Simulation summary

Formula; Symmetry; System; Theory; Remark; Result
thorium palladium germanide ThPd2Ge2; #139; (100) surface plane, 8.5 Å thick; r2SCAN; -; D(E) averaged from about 0.2 eV below to about 0.2 eV above EF 0.704 states/eV per atom
Pd4CuIn; C2/m; (100) surface, 12.5 Å film; LDA; -; D(E) averaged from about 0.2 eV below to about 0.2 eV above EF 0.535 states/eV per atom
Mg4IrRh3; R-3m; -; r2SCAN+D3(BJ); -; D(E) averaged from about 0.2 eV below to about 0.2 eV above EF 0.593 states/eV per atom
HT-TiPtGe; #62; (001) surface plane, 15.0 Å thick; HSE06; -; D(E) averaged from about 0.2 eV below to about 0.2 eV above EF 0.251 states/eV per atom
intermetallic ScZr2Ni2; #127; (100) surface plane, 7.3 Å thick; PBEsol; -; D(E) averaged from about 0.2 eV below to about 0.2 eV above EF 1.021 states/eV per atom
CaF2-type platinum dialuminide; -; (311) surface plane, 14.2 Å thick; HSE06; -; D(E) averaged from about 0.2 eV below to about 0.2 eV above EF 0.365 states/eV per atom
ytterbium iron germanide YbFe2Ge2; #139; (100) surface plane, 3.9 Å thick; r2SCAN; 4f moments left out; "D(E) averaged from about 0.2 eV below to about 0.2 eV above EF 0.529 states/eV per atom; degree of spin polarisation around EF 17.40 %; largest on-site spin moment 2.396 μB"
barium scandium sulfide BaSc2S3; #164; (11-20) surface plane, 3.8 Å thick; optB88-vdW; -; D(E) averaged from about 0.2 eV below to about 0.2 eV above EF 0.726 states/eV per atom
rock-salt thorium mononitride; #225; (001) surface plane, 7.7 Å thick; HISS; -; D(E) averaged from about 0.2 eV below to about 0.2 eV above EF 0.277 states/eV per atom
intermetallic Mg2PdAl; #194; (0001) surface plane, 12.9 Å thick; r2SCAN+SOC; doubtful; D(E) averaged from about 0.2 eV below to about 0.2 eV above EF 0.328 states/eV per atom
La2Ni3Ge; P-6m2; (11-20) surface, 4.1 Å film; PBEsol; -; D(E) averaged from about 0.2 eV below to about 0.2 eV above EF 0.883 states/eV per atom
Sc4BBr3Cl2; #12; -; HSE06; -; D(E) averaged from about 0.2 eV below to about 0.2 eV above EF 0.309 states/eV per atom
BaMgAu; P4/nmm; (101) surface, 11.9 Å film; r2SCAN+SOC; -; D(E) averaged from about 0.2 eV below to about 0.2 eV above EF 0.732 states/eV per atom
intermetallic BaSr8Ca4; -; (100)-oriented film, film thickness ~7 Å, plane indexed on the ordered lattice; HISS; -; D(E) averaged from about 0.2 eV below to about 0.2 eV above EF 1.022 states/eV per atom
strontium palladium antimonide SrPd2Sb; #62; (100) surface plane, 11.6 Å thick; r2SCAN+SOC; -; D(E) averaged from about 0.2 eV below to about 0.2 eV above EF 0.531 states/eV per atom
CaSn2Bi2; R-3m; (10-11) surface, 3.9 Å film; PBEsol; -; D(E) averaged from about 0.2 eV below to about 0.2 eV above EF 0.620 states/eV per atom